{"formula": "AsBrW", "case": "P dopant on an As site in a sheet, at an equibiaxial in-plane strain of +2%, 1 of every 12 replaced", "xc": "GGA-PBEsol", "remark": "doubtful", "valence band maximum below the vacuum level [eV]": 5.87}
{"formula": "MgScGaO4", "sg": "R3m", "case": "neutral Sc vacancy, 28-atom cell, from the pure elements", "xc": "SevenNet-0 (machine-learned potential)", "formation energy E_f [eV]": 12.85}
{"formula": "Ag3Se4Ta", "sg": "No. 215", "xc": "PET-OMat-S (machine-learned potential)", "Voigt–Reuss–Hill shear modulus [GPa]": 12.31, "Young's modulus E in the Hill approximation [GPa]": 30.51, "C11 [GPa]": 41.54, "C12 [GPa]": 8.56, "C44 [GPa]": 10.10, "highest zone-center phonon frequency of the computed cell [cm⁻¹]": 242.3}
{"formula": "Hf2CN", "sg": "P-1", "case": "Cl substituting for C, 1 in 8", "xc": "GGA-PBEsol", "near-Fermi-level density of states (DOS, window half-width ≈ 0.4 eV) [states/eV per atom]": 0.251}